| Compound | Case | Method | Remark | Result |
|---|---|---|---|---|
| the gas-phase dissociative electron attachment e⁻ + Se(NH2) → Se⁻ + NH2 | - | B2GP-PLYP-D3(BJ)//ωB97X-D3(BJ) | not checked against measurements | minimum energy thermochemically required for the reaction at 0 K 0.75 eV |
| SiHCl3 on unpassivated, bare Rh(111) | molecular adsorbate, areal density 1.01 nm⁻² | rev-vdW-DF2 | the same calculation in r2SCAN+rVV10 missed its lab check; at best metastable, as a reacted form is lower in r2SCAN+rVV10 | energy of adsorption, negative when adsorption is favorable -0.54 eV |
| hcp Ru Σ13 (31-40)[0001] symmetric tilt grain boundary containing Al | solute on the most highly compressed Ru site, 0.83 nm² of boundary per solute atom | r²SCAN | this method missed its lab check | energy of the segregated solute minus that of the solute on a substitutional site in bulk Ru -0.50 eV |
| Sn-doped InAs (F-43m, 6.6×10²⁰ cm⁻³, 3.7% of In sites substituted) | periodically arranged neutral impurities, cell dimensions from r2SCAN+rVV10 for the undoped crystal, no spin-orbit interaction | TASK on r²SCAN geometries | not checked against measurements | number of free electrons per dopant atom 1 |
| gaseous SiI(OMe)2 | name: iododimethoxosilicon | ωB97M-V//ωB97X-D3(BJ) | - | contribution of silicon 3p atomic orbitals to the molecular orbital that loses an electron on vertical ionization 29 %; contribution of silicon 3s atomic orbitals to the molecular orbital that loses an electron on vertical ionization 24 %; contribution of iodine 5p atomic orbitals to the molecular orbital that loses an electron on vertical ionization 22 %; contribution of oxygen 2p atomic orbitals to the molecular orbital that loses an electron on vertical ionization 18 %; contribution from outside the free atoms' occupied shells to the orbital emptied by vertical ionisation 5 %; r_rms (ionized orbital, vertical ionization) 2.0 Å |
| antipolar Pbca polymorph of Hf0.5Zr0.5O2 co-substituted with aluminum (6.25% of metal sites) and germanium (3.12% of metal sites) and compensated by oxygen vacancies (1.56% of oxygen sites) | fully relaxed, single Zr15Hf14Al2GeO63 SQS | r²SCAN+rVV10 | - | effective coordination number (ECN) of Ge 4.9; average bond distance of Ge to its bonded neighbors 1.882 Å; effective coordination number (ECN) of O 3.3; average bond distance of O to its bonded neighbors 2.108 Å |
| a-InGaZnO4 (6.9 OH/nm²) | surface In atom (bonded to 5 O, and to Cl of the adsorbate; 1.2 Å below the adsorbate-free surface's top heavy atom) beside intact adsorbed TaCl5, surface coverage 0.86 nm⁻² | PBEsol ΔSCF on r²SCAN+rVV10 geometries | its lab check passed, but had no case like this; one small patch, and a learned potential made the glass; the surface is metastable, as it has a lower form; its calibration, in a metal, may not carry over; at best metastable, as a reacted form is lower; a bond of the surface opens | BE(In 3d5/2) relative to E_vac of the surface prior to adsorption (single-line experimental calibration) 449.27 eV |
| Si(111) with a full monolayer of atomic H in atop positions | ordered monolayer of the alkene C20H40 (Si-H* + R-CH=CH2 → Si-CH2CH2R*, R = octadecyl), areal density 3.13 nm⁻², 2-molecule supercell | optB88-vdW on rev-vdW-DF2 geometries | this kind of calculation missed its lab check; such changes were mostly too negative | vacuum level shift ΔE_vac on coating, excluding band bending -0.68 eV |